DFT results

Within r2SCAN, the (11-1) surface of Ba2Ca3Si2N6 (space group C2/c) is found to have an ionization energy of 2.18 eV. MgPtV2O8 (space group C2/m) was studied in r2SCAN+U, where its calculated Eg equals 2.10 eV. Within HSE06, Ca3HgZn2Al10Te20 (space group P1) is found to have a calculated Eg^dir of 2.33 eV. Within r2SCAN, Mg2HfN3 (space group C2/m) is found to have a mass density of 6.77 g cm⁻³, an energy above the convex hull of competing phases of 170 meV/atom, an atomisation energy per atom of 5.23 eV per atom and a N(EF) of 0.50 per eV per atom. KGaTi3O8 (space group P2/m) was studied in a learned potential, on slabs that it relaxed and DFT didn't, where its mean surface energy γ of the equilibrium morphology (slabs relaxed by ML force field, not by DFT) equals 0.86 J m⁻², its area fraction of the dominant facet family in the Wulff shape (MLIP-relaxed slabs, no DFT relaxation) equals 30 %, its equilibrium crystal shape (ECS) flatness (slabs relaxed by ML potential, not DFT) equals 1.47, its elongation of the equilibrium crystal shape from slabs relaxed with a machine-learned potential rather than DFT equals 1.29 and its Wulff shape sphericity (MLIP-relaxed slabs, no DFT relaxation) equals 0.89. Within HSE06, Ca3YF9 (space group Pm-3m) is found to have a calculated Eg^dir of 7.41 eV. MnIrSi2 (space group Fm-3m) was studied in r2SCAN, where its mass density equals 10.67 g cm⁻³, its energy above the convex hull of competing phases equals 210 meV/atom, its atomisation energy per atom equals 5.30 eV per atom and its N(EF) equals 0.13 per eV per atom. Ag6AuSc5(SeO4)12 (space group C2/m) was studied in r2SCAN, where its magnetic moment per atom equals 0.00 μB per atom. Mo2SiS6 (space group Aem2) was studied in HSE06, where its calculated Eg^dir equals 2.16 eV and its calculated Eg (with SOC) equals 2.00 eV. PrCo2Ge2 (space group I4/mmm) was studied in r2SCAN, where its modulus of rigidity (G) equals 70 GPa and its tensile modulus equals 174 GPa. Within r2SCAN, Ti3NbN5 (space group Cmcm) is found to have a magnetic moment per atom of 0.00 μB per atom. Within HSE06, Sr2Be(SO4)(OH)2F2 (space group C2) is found to have a formation enthalpy of -2.45 eV per atom.